1. pristine tungsten (110) substrate, surface W atom (bonded to 10 W, and to F of the adsorbate; 0.1 Å above the adsorbate-free surface's top heavy atom; one of 5 alike) beside reacted ClF3 (split into Cl (on W) and 3 × F (on W)), coverage 0.88 per nm²: r2SCAN on r2SCAN+rVV10 geometries (remark: other products may be lower) W Bader charge (ground state) 0.26 e, QTAIM charge of W in the presence of the core hole, including the hole's charge -0.29 e, spread of the W 4f7/2 initial-state shifts across like atoms (highest minus lowest) 0.23 eV